{"compound": "the gas-phase ligand exchange Co(Me-amd)2 + Al(CH3)3 → Co(Me-amd)(CH3) + Al(Me-amd)(CH3)2", "system": "Me-amd: N,N'-dimethylacetamidinate", "method": "PBE0-D3(BJ)//ωB97X-D3(BJ)", "remark": "not checked against measurements", "transition-state enthalpy (298 K, quartet, step 2 of 2) relative to infinitely separated reactants [kJ mol⁻¹]": -78.2}
{"compound": "PtCl2(CO)2 + SiHCl3 → Pt(SiCl3)Cl(CO)2 + HCl (silylation, gas phase)", "method": "PW6B95-D3(BJ)//ωB97X-D3(BJ)", "remark": "not checked against measurements; a lower saddle may exist", "ΔH_TS (298 K, singlet, step 1 of 2, vs. separated reactants) [kJ mol⁻¹]": 124.6}
{"compound": "gas-phase reaction Al(CH3)3 + Si(OH)3(Si(OH)3) → Al(Si(OH)3)(CH3)2 + Si(OH)3(CH3)", "system": "second reactant: a molecular model of an oxygen vacancy, which is an Si-Si bond; surface modeled: silica", "method": "ωB97M-V//ωB97X-D3(BJ)", "remark": "not checked against measurements; another of the model's groups binds in the highest saddle, which may lie too low", "ΔH_TS (298 K, singlet, step 2 of 2, vs. separated reactants) [kJ mol⁻¹]": -41.7}
{"compound": "the gas-phase ligand exchange MoBr4 + BCl3 → MoBr3Cl + BBrCl2", "method": "r2SCAN-D4//ωB97X-D3(BJ)", "remark": "not checked against measurements; one step's saddle wasn't found in DFT", "H(TS) − H(separated reactants) at 298 K for triplet step 2 of 2 [kJ mol⁻¹]": 25.3}
{"compound": "oxidative addition IrCl3(g) + CH4(g) → IrH(CH3)Cl3(g)", "method": "ωB97M-V//ωB97X-D3(BJ)", "remark": "this method missed its lab check on activation energies; part of the path wasn't followed, so the barrier may be higher; strong spin-orbit coupling is left out", "ΔH‡ at 298 K, triplet, vs. separated reactants [kJ mol⁻¹]": 32.6}
{"compound": "the gas-phase ligand exchange CoCp2 + Al(CH3)3 → Co(CH3)Cp + Al(CH3)2Cp", "method": "PBE0-D3(BJ)//ωB97X-D3(BJ) (ωB97X-V for some structures)", "remark": "not checked against measurements; spin-contaminated", "transition-state enthalpy (298 K, doublet, step 2 of 2) relative to infinitely separated reactants [kJ mol⁻¹]": 61.8}
{"compound": "the gas-phase oxygen transfer Cu(hfac) + N2O → CuO(hfac) + N2", "system": "hfac: hexafluoroacetylacetonate", "method": "PW6B95-D3(BJ)//ωB97X-D3(BJ)", "remark": "the same calculation in ωB97M-V missed its lab check on activation energies; DFT didn't confirm the whole path; a far lower saddle may exist", "H(TS) − H(separated reactants) at 298 K for triplet step 2 of 2 [kJ mol⁻¹]": 112.1}
{"compound": "homogeneous gas-phase addition reaction Nb((CH3)3CN)(N(CH3)2)3 + BCl3 → Nb(BCl2NC(CH3)3)(N(CH3)2)3Cl", "method": "r2SCAN-D4//ωB97X-D3(BJ)", "remark": "not checked against measurements", "ΔH_TS (298 K, singlet, step 1 of 2, vs. separated reactants) [kJ mol⁻¹]": -5.3}